{"formula": "hexagonal Co (0001)/V2O5 (001)", "xc": "r2SCAN+rVV10", "remark": "this method failed a lab check: work of separation", "work per unit area to separate the interface into two free surfaces [J/m^2]": 1.66}
{"formula": "I41/amd HfSiO4(110) on I-42d AgAlTe2(110)", "xc": "r2SCAN+rVV10", "work per unit area to separate the interface into two free surfaces [J/m^2]": 0.587, "smallest cross-interface atomic separation [Å]": 1.80, "interface dipole [eV]": -0.193}
{"formula": "In (101) bonded to N-terminated Ta2N (11−21)", "xc": "r2SCAN+rVV10", "reversible work per unit area to separate the interface into two free surfaces [J/m^2]": 1.23, "adhesion work (no more than twice the surface energy of the metal) [J/m^2]": 1.03, "contact angle θ [degrees]": 0, "interface distance d_int [Å]": 1.84}
{"formula": "Zr3Te (110)/BP (110)", "xc": "r2SCAN+rVV10", "remark": "this method failed a lab check: work of separation", "work per unit area to separate the interface into two free surfaces [J/m^2]": 3.62}
{"formula": "Pnnm Pd2B(010) on P63mc BeO(11-20)", "xc": "r2SCAN+rVV10", "remark": "this method failed a lab check: work of separation", "work per unit area to separate the interface into two free surfaces [J/m^2]": 0.721}
{"formula": "TaSi2 (10-11)/InTaO4 (010)", "xc": "r2SCAN+rVV10", "remark": "this method failed a lab check: work of separation", "work per unit area to separate the interface into two free surfaces [J/m^2]": 1.74}
{"formula": "MgO (100)/orthorhombic SrZrO3 (010)", "xc": "r2SCAN+rVV10", "work per unit area to separate the interface into two free surfaces [J/m^2]": 1.88, "smallest cross-interface atomic separation [Å]": 2.11, "interface dipole [eV]": -0.286}
{"formula": "AgI (110)/Ag2SiS3 (001), lattice match 2", "xc": "r2SCAN+rVV10", "work per unit area to separate the interface into two free surfaces [J/m^2]": 0.318, "smallest cross-interface atomic separation [Å]": 2.44, "interface dipole [eV]": 0.361}
{"formula": "Mo (110)/K3AuO (110)", "xc": "r2SCAN+rVV10", "remark": "this method failed a lab check: work of separation", "work per unit area to separate the interface into two free surfaces [J/m^2]": 0.496}
{"formula": "SnS2 (0001)/LiC (101)", "xc": "r2SCAN+rVV10", "work per unit area to separate the interface into two free surfaces [J/m^2]": 0.270, "smallest cross-interface atomic separation [Å]": 2.66, "interface dipole [eV]": -0.0340}
{"formula": "Fm-3m PbSe(100) on P42/mnm CoF2(100)", "xc": "r2SCAN+rVV10", "work per unit area to separate the interface into two free surfaces [J/m^2]": 0.316, "smallest cross-interface atomic separation [Å]": 2.86, "interface dipole [eV]": -0.367}
{"formula": "TiO2 (100) (P4_2/mnm)/HoN (100)", "xc": "r2SCAN+rVV10", "work per unit area to separate the interface into two free surfaces [J/m^2]": 0.676, "smallest cross-interface atomic separation [Å]": 2.33, "interface dipole [eV]": 1.43}